First-principles data

Crystal, Case, Theory, Remark, Result
amorphous InZnO_x (In/Zn = 1/1), "Zn atom (neighbours O at 1.96, 1.97, 2.03, 2.09 and 2.35 Å; nearest metal Zn at 2.95 Å; 2.41 Å from the defect) at interstitial H (charge +1; as a hydroxyl; nearest metals Zn at 2.2 Å, Zn at 2.4 Å, Zn at 2.5 Å, In at 2.6 Å and In at 2.7 Å)", LAK on r2SCAN geometries, such values missed their lab check; a learned potential made the glass; includes a lasting rearrangement of the glass, ⁶⁷Zn NMR quadrupolar coupling parameter C_Q 25.4 MHz; asymmetry parameter η of the electric field gradient tensor 0.36
amorphous phase of In-Ga-Zn-O with 1:2:1 cation stoichiometry, "Zn atom (neighbours O at 1.92, 1.92, 2.08 and 2.09 Å; nearest metal In at 3.21 Å; 2.5 Å from the defect) at interstitial H (charge +1; as a hydroxyl; nearest metals Zn at 2.5 Å, Zn at 2.5 Å, Zn at 2.5 Å, Ga at 3.2 Å and Ga at 3.2 Å)", HSE06 on r2SCAN geometries, such values missed their lab check; a learned potential made the glass, ⁶⁷Zn NMR quadrupolar coupling parameter C_Q -29.5 MHz; asymmetry parameter η of the electric field gradient tensor 0.25
amorphous InGaZnO4 of low density (5.53 g/cm³), "Zn atom (bonded to 4 O; 3.12 Å from the defect) at an O vacancy (charge 0; the missing O was bonded to 2 In and 2 Zn; nearest metals In at 1.6 Å, In at 1.9 Å, Zn at 2.4 Å, Zn at 3.1 Å and Ga at 3.6 Å)", HSE06 on r2SCAN geometries, "such values missed their lab check; a learned potential made the glass; the sign means little, as η is near 1", ⁶⁷Zn NMR quadrupolar coupling parameter C_Q -26.5 MHz
amorphous phase of In-Ga-Zn-O with 5:1:6 cation stoichiometry, "Zn atom (bonded to 4 O at 1.93 to 2.03 Å), defect-free, quenched sample 1", HSE06 on r2SCAN geometries, such values missed their lab check; a learned potential made the glass, ⁶⁷Zn NMR quadrupolar coupling parameter C_Q -14.4 MHz
amorphous phase of In-Ga-Zn-O with 2:1:3 cation stoichiometry, "Zn atom (bonded to 4 O at 1.96 to 2.05 Å) (the lower in coupling of 2 such), defect-free, quenched sample 2", r2SCAN with semicore states, such values missed their lab check; a learned potential made the glass, ⁶⁷Zn NMR quadrupolar coupling parameter C_Q -19.3 MHz
amorphous GaZnO_x (Ga/Zn = 1/5), "Zn atom (bonded to 4 O; 2.61 Å from the defect) at an O vacancy holding one H (charge -1; as H on metal; the missing O was bonded to 2 Ga and 1 Zn; nearest metals Ga at 1.7 Å, Zn at 1.8 Å, Ga at 2.5 Å, Zn at 3.1 Å and Zn at 3.3 Å)", DFT (r2SCAN), "such values missed their lab check; a learned potential made the glass; metals trap two of the electrons, and in HSE06 such forms are almost never as stable as charge +1", ⁶⁷Zn NMR quadrupolar coupling parameter C_Q 24.7 MHz; asymmetry parameter η of the electric field gradient tensor 0.22
amorphous In-Ga-Zn oxide (In:Ga:Zn = 1:1:2), "Zn atom (bonded to 4 O; 3.47 Å from the defect) at an O vacancy holding one H (charge +1; as H on metal; the missing O was bonded to 2 In and 2 Zn; nearest metals In at 1.9 Å, Zn at 2.5 Å, In at 2.6 Å, Zn at 3.0 Å and Zn at 3.4 Å)", HSE06 on r2SCAN geometries, such values missed their lab check; a learned potential made the glass, ⁶⁷Zn NMR quadrupolar coupling parameter C_Q 28.7 MHz
amorphous In-Zn oxide (In:Zn = 1:5), "Zn atom (bonded to 4 O and 1 H; to 5 O without the defect; 1.92 Å from the defect) at interstitial H (charge -1; as H on metal; nearest metals Zn at 1.7 Å, Zn at 1.9 Å, In at 2.5 Å, Zn at 2.6 Å and Zn at 2.7 Å)", HSE06 on r2SCAN geometries, such values missed their lab check; a learned potential made the glass; usually not the lowest form at this charge, ⁶⁷Zn NMR quadrupolar coupling parameter C_Q 21.1 MHz
amorphous In-Ga-Zn oxide (In:Ga:Zn = 2:2:1), "Zn atom (bonded to 4 O at 1.89 to 1.99 Å), defect-free, quenched sample 6", HSE06 on r2SCAN geometries, "such values missed their lab check; a learned potential made the glass; the sign means little, as η is near 1", ⁶⁷Zn NMR quadrupolar coupling parameter C_Q 12.5 MHz
amorphous phase of In-Ga-Zn-O with 2:1:2 cation stoichiometry, "Zn atom (bonded to 4 O; 3.99 Å from the defect) at interstitial H (charge +1; as a hydroxyl; nearest metals Ga at 2.3 Å, Zn at 2.5 Å, In at 2.5 Å, Ga at 2.6 Å and Zn at 2.9 Å)", LAK on r2SCAN geometries, such values missed their lab check; a learned potential made the glass, ⁶⁷Zn NMR quadrupolar coupling parameter C_Q 9.9 MHz
amorphous phase of In-Ga-Zn-O with 1:3:6 cation stoichiometry, "Zn atom (with a share of the trapped electrons; neighbours O at 1.97, 2.00 and 2.01 Å; nearest metal Zn at 2.60 Å; 3.12 Å from the defect) at an O vacancy holding one H (charge -1; as H on metal; the missing O was bonded to 1 Ga and 3 Zn; nearest metals Ga at 1.7 Å, Zn at 2.0 Å, Zn at 2.7 Å, Zn at 3.1 Å and Zn at 3.2 Å)", HSE06 on r2SCAN geometries, "such values missed their lab check; a learned potential made the glass; it may ionize in a larger cell; metals trap two of the electrons, and in HSE06 such forms are almost never as stable as charge +1", ⁶⁷Zn NMR quadrupolar coupling parameter C_Q -9.5 MHz; asymmetry parameter η of the electric field gradient tensor 0.44
amorphous In-Ga-Zn oxide (In:Ga:Zn = 3:1:1), "Zn atom (bonded to 5 O; 3.92 Å from the defect) at an O vacancy holding two H (charge 0; as two H on metals; the missing O was bonded to 3 In; nearest metals In at 2.0 Å, In at 2.2 Å, In at 2.5 Å, Zn at 2.6 Å and In at 3.6 Å)", HSE06 on r2SCAN geometries, such values missed their lab check; a learned potential made the glass, ⁶⁷Zn NMR quadrupolar coupling parameter C_Q 26.7 MHz
amorphous phase of In-Ga-Zn-O with 1:1:4 cation stoichiometry, "Zn atom (bonded to 4 O; 3.82 Å from the defect) at an O vacancy (charge 0; the missing O was bonded to 4 Zn; nearest metals Zn at 1.5 Å, Zn at 1.8 Å, Zn at 1.9 Å, Zn at 3.2 Å and Zn at 3.3 Å)", LAK on r2SCAN geometries, such values missed their lab check; a learned potential made the glass, ⁶⁷Zn NMR quadrupolar coupling parameter C_Q 23.0 MHz
amorphous GaZnO_x (Ga/Zn = 5/1), "Zn atom (bonded to 4 O; 3.52 Å from the defect) at an O vacancy (charge 0; the missing O was bonded to 3 Ga; nearest metals Ga at 1.4 Å, Ga at 1.5 Å, Ga at 2.1 Å, Ga at 3.2 Å and Ga at 3.3 Å)", DFT (r2SCAN), "such values missed their lab check; a learned potential made the glass; the sign means little, as η is near 1", ⁶⁷Zn NMR quadrupolar coupling parameter C_Q 20.6 MHz; asymmetry parameter η of the electric field gradient tensor 0.93
amorphous In-Zn oxide (In:Zn = 1:3), "Zn atom (bonded to 4 O; 3.40 Å from the defect) (the lower in coupling of 2 such) at an O vacancy (charge 0; the missing O was bonded to 1 In and 3 Zn; nearest metals Zn at 1.6 Å, Zn at 1.8 Å, In at 1.9 Å, Zn at 3.1 Å and Zn at 3.2 Å)", DFT (r2SCAN), such values missed their lab check; a learned potential made the glass; it may ionize in a larger cell, ⁶⁷Zn NMR quadrupolar coupling parameter C_Q 16.6 MHz; asymmetry parameter η of the electric field gradient tensor 0.41
amorphous In-Ga-Zn oxide (In:Ga:Zn = 1:4:1), "Zn atom (bonded to 4 O at 1.89 to 2.14 Å), defect-free, quenched sample 1", LAK on r2SCAN geometries, such values missed their lab check; a learned potential made the glass, ⁶⁷Zn NMR quadrupolar coupling parameter C_Q 19.6 MHz
amorphous In-Ga-Zn oxide (In:Ga:Zn = 1:3:2), "Zn atom (bonded to 5 O; 3.60 Å from the defect) at an O vacancy holding one H (charge -1; as H on metal; the missing O was bonded to 2 Ga and 1 Zn; nearest metals Zn at 1.2 Å, Ga at 1.8 Å, Ga at 2.2 Å, Zn at 3.1 Å and Zn at 3.6 Å)", HSE06 on r2SCAN geometries, "such values missed their lab check; a learned potential made the glass; metals trap two of the electrons, and in HSE06 such forms are almost never as stable as charge +1; includes a lasting rearrangement of the glass; the sign means little, as η is near 1", ⁶⁷Zn NMR quadrupolar coupling parameter C_Q -14.0 MHz
amorphous phase of In-Ga-Zn-O with 3:1:2 cation stoichiometry, "Zn atom (bonded to 4 O at 1.95 to 2.04 Å), defect-free, quenched sample 5", HSE06 on r2SCAN geometries, such values missed their lab check; a learned potential made the glass, ⁶⁷Zn NMR quadrupolar coupling parameter C_Q 13.5 MHz
amorphous phase of In-Ga-Zn-O with 4:2:3 cation stoichiometry, "Zn atom (bonded to 5 O; 3.45 Å from the defect) at an O vacancy holding one H (charge -1; as H on metal; the missing O was bonded to 2 In and 1 Ga; nearest metals Ga at 1.7 Å, In at 2.1 Å, Zn at 2.7 Å, In at 3.4 Å and Zn at 3.5 Å)", HSE06 on r2SCAN geometries, "such values missed their lab check; a learned potential made the glass; it may ionize in a larger cell; metals trap two of the electrons, and in HSE06 such forms are almost never as stable as charge +1; includes a lasting rearrangement of the glass; the sign means little, as η is near 1", ⁶⁷Zn NMR quadrupolar coupling parameter C_Q -18.0 MHz